Compound & Space group & Case & Method & Remark & Surface energy [J/m2] \\
\hline
SrCaSi & F-43m & (110) surface, 10.4 Å film & vdW-DF-C09 & doubtful: it includes the strain energy of another functional's geometry & 0.85 \\
MgVGe & P4/nmm & (100) surface, 9.5 Å film & MACE-MPA-0 (machine-learned potential) & - & 1.33 \\